Simulation summary

GaYS [P4/nmm, no. 129] was studied in r2SCAN+rVV10, where its formation energy from the elements equals -1.5 eV per atom.
Within r2SCAN+rVV10, ZrTiRh [I4mm] is found to have a net magnetization of 0.0 μB per atom.